DFT results

C26H34O8 (P1, No. 1) was studied in r2SCAN+rVV10, where its closest H–O contact distance equals 0.97 Å, its closest C–H contact distance equals 1.08 Å, its closest C–O contact distance equals 1.20 Å and its distance between nearest carbon atoms equals 1.33 Å.

Within r2SCAN+U, AlCrMoO6 (P42nm, No. 102) is found to have a closest Al–O contact distance of 1.88 Å, a closest Mo–O contact distance of 1.89 Å and a closest Cr–O contact distance of 1.95 Å.

Ba6Sr2Pd (Fm-3m) was studied in r²SCAN, where its closest Ba–Pd contact distance equals 3.15 Å and its closest Ba–Sr contact distance equals 4.54 Å.

Ag8TeSe2 (Cm, No. 8) was studied in r²SCAN, where its closest Ag–Se contact distance equals 2.65 Å, its distance between nearest silver atoms equals 2.78 Å and its closest Ag–Te contact distance equals 2.92 Å.

CsZr2Br9 (P2/c) was studied in r2SCAN+rVV10, where its closest Zr–Br contact distance equals 2.51 Å and its closest Cs–Br contact distance equals 3.75 Å.

K2TlAsCl6 (R3, No. 146) was studied in r2SCAN+rVV10, where its closest As–Cl contact distance equals 2.49 Å, its closest Tl–Cl contact distance equals 3.02 Å and its closest K–Cl contact distance equals 3.10 Å.

Ta3BC2 (I4/mmm, No. 139) was studied in r²SCAN, where its closest Ta–C contact distance equals 2.23 Å and its closest Ta–B contact distance equals 2.25 Å.

NaUICl4 (C2/m, No. 12) was studied in r2SCAN+U, where its closest U–Cl contact distance equals 2.57 Å, its closest Na–Cl contact distance equals 2.74 Å and its closest U–I contact distance equals 3.11 Å.

Within r²SCAN, Sr2YNi9 (R-3m) is found to have a distance between nearest nickel atoms of 2.38 Å, a closest Y–Ni contact distance of 2.88 Å and a closest Sr–Ni contact distance of 2.95 Å.

PbLa3I3 (I4132, No. 214) was studied in r2SCAN+rVV10, where its closest Pb–La contact distance equals 3.15 Å and its closest La–I contact distance equals 3.33 Å.

RbIF2 (R-3m, No. 166) was studied in r²SCAN, where its closest I–F contact distance equals 2.11 Å and its closest Rb–F contact distance equals 2.86 Å.

C9H9NO2 (P-1, No. 2) was studied in r2SCAN+rVV10, where its closest H–N contact distance equals 1.03 Å, its closest C–H contact distance equals 1.08 Å, its closest C–O contact distance equals 1.24 Å and its distance between nearest carbon atoms equals 1.39 Å.